ReGaGe [I4mm]
functional: DFT-r2SCAN
net magnetic moment μ: 0.00 μB/atom